Simulation summary

formula; space group; case; theory; result
(H3O)2KAlF6; Pa-3, #205; calculated at 300 K; r²SCAN; "frequency at 50% cumulative lattice thermal conductivity 42 cm⁻¹; frequency at 90% cumulative lattice thermal conductivity 183 cm⁻¹"
NaCu2NbS4 (sodium copper niobium sulfide); Ama2, #40; -; r2SCAN+SOC; intrinsic Seebeck coefficient at 900 K 53 μV K⁻¹
NaCaBe2(BO3)2F; Cc, #9; -; r²SCAN; "high-frequency relative permittivity 2.55; vibrational part of the static dielectric constant 5.06; index of refraction 1.60; birefringence 0.078; normal-incidence reflectance below the band gap 0.053; electronic contribution to the polarizability 10.7 Å³ per formula unit"
V2F7 (vanadium fluoride); C2/c, #15; -; r2SCAN+U; heat capacity per unit mass at constant volume and 298 K 0.770 kJ/(kg K)
Sc3P (scandium phosphide); Pnma, #62; -; r²SCAN; cell volume per atom 21 A^3/atom
Sr2AlVO5 (strontium aluminum vanadium oxide); Ima2, #46; calculated at 300 K; r2SCAN+U; "a-axis lattice thermal conductivity of a single 100 nm grain 2.2 W/mK; b-axis lattice thermal conductivity of a single 100 nm grain 3.2 W/mK; c-axis lattice thermal conductivity of a single 100 nm grain 4.0 W/mK"
ZnGaAlTe2Se2; P1, #1; -; r2SCAN+SOC; undoped electrical conductivity over relaxation time at 900 K 7.8e-05 ×10¹⁸ per Ω m s
spinel CaY2S4; -; -; r2SCAN+rVV10; "largest phonon frequency in the Brillouin zone 359 cm⁻¹; highest zone-centre LO frequency 359 cm⁻¹; average phonon frequency 197 cm⁻¹; θD (from mean phonon frequency) 377 K; widest phononic band gap 24 cm⁻¹; vibrational energy at 0 K 36.6 meV atom⁻¹"
BaSrCaSeO6; F-43m, #216; calculated at 300 K; r²SCAN; "median heat-carrier MFP 3.1 nm; median group velocity of heat-carrying phonons 2.4 km s⁻¹; median lifetime of heat-carrying phonons 1.6 ps"
Pb2Bi2Se5 (lead bismuth selenide); P-3m1, #164; -; r2SCAN+rVV10; "vibrational Helmholtz free energy at 50 K 16 meV atom⁻¹; vibrational Helmholtz free energy at 100 K 8 meV atom⁻¹; vibrational Helmholtz free energy at 200 K -24 meV atom⁻¹; vibrational Helmholtz free energy at 298 K -68 meV atom⁻¹; vibrational Helmholtz free energy at 600 K -246 meV atom⁻¹; vibrational Helmholtz free energy at 1000 K -542 meV atom⁻¹"
12R-Ba4CeMn3O12; -; -; HSE; "high-frequency relative permittivity 5.00; index of refraction 2.24; birefringence 0.201; normal-incidence reflectance below the band gap 0.146; electronic contribution to the polarizability 38.3 Å³ per formula unit"
CaLaGaO4 (calcium lanthanum gallium oxide); Pnma, #62; calculated at 300 K; r²SCAN; "a-axis lattice thermal conductivity 5.0 W/mK; κL,b 8.1 W/mK; lattice part of the thermal conductivity along c 6.8 W/mK"
FeS; Cmme; at 600 K; r2SCAN+rVV10; "κ-weighted median phonon group velocity for transport along the least conductive direction 1.3 km s⁻¹; median lifetime of heat-carrying phonons along the direction of lowest thermal conductivity 23 ps"
BaGe7P12; R-3, #148; calculated at 300 K; r²SCAN; "a-axis lattice thermal conductivity 3.8 W/mK; κL,b 3.8 W/mK; lattice part of the thermal conductivity along c 2.8 W/mK"
CaMgTe2 (calcium magnesium telluride); R-3m, #166; -; r2SCAN+rVV10; cell volume per atom 29 A^3/atom
YInS2; R3m; -; r2SCAN+rVV10; "spontaneous polarization Ps 9.5 μC cm⁻²; switching energy barrier ΔE (upper limit) 29.7 meV atom⁻¹; polar double-well depth (upper bound) -18.4 meV atom⁻¹; upper limit on the intrinsic ferroelectric switching field Esw 74.4 MV/cm; total-energy difference E(nonpolar reference) − E(polar) -18.4 meV atom⁻¹"